DFT results

trinickel silicide (Pm3̄m, #221), Iᵢ, I takes a site of Si and pushes that atom out, under 1 bar each of HI and H2, if no compound forms | PBEsol on rescaled r²SCAN geometries (remark: not checked against measurements; the lowest interstitial has a host atom off its site, which may take a high barrier to reach; the whole cell distorts with the interstitial, so it may depend much on the cell's size; the small cell strains the interstitial, raising its energy) | log10 of the iodine solubility (atoms per host atom) at 100 °C: -104.7 | log10 of the iodine solubility (atoms per host atom) at 400 °C: -59.9 | log10 of the iodine solubility (atoms per host atom) at 800 °C: -39.0
trinickel aluminide (Pm3̄m, #221), Iᵢ, I takes a site of Al and pushes that atom out, under 1 bar of I2, if no compound forms | RPBE on rescaled r²SCAN geometries (remark: not checked against measurements; run without spin, though r2SCAN would give the crystal moments; the lowest interstitial has a host atom off its site, which may take a high barrier to reach; in the undisturbed crystal it would dissolve less, bind to vacancies much more strongly and perhaps move faster; the small cell strains the interstitial, raising its energy) | log10 of the iodine solubility (atoms per host atom) at 100 °C: -86.1 | log10 of the iodine solubility (atoms per host atom) at 400 °C: -49.3 | log10 of the iodine solubility (atoms per host atom) at 800 °C: -32.1